Simulation summary

| crystal | symmetry | functional | lattice constant a [Å] | lattice constant c [Å] |
|---|---|---|---|---|
| TaZn3 | P6_3/mmc, hexagonal | r²SCAN | 5.509 | 8.929 |